Computed values

Formula; Space group; Functional; Result
C8H12Ag2N4O6S; C2/c; r²SCAN+rVV10 shifted to the HSE06 gap; "refractive index at 589 nm (along b) 1.79; refractive index at 589 nm (at 38° from a) 1.80; refractive index at 589 nm (at 23° from c) 1.91"
CsLiThO3; Cmcm, orthorhombic; r²SCAN shifted to the HSE06 gap; "refractive index at 589 nm (along a) 1.90; refractive index at 589 nm (along b) 1.79; refractive index at 589 nm (along c) 1.83"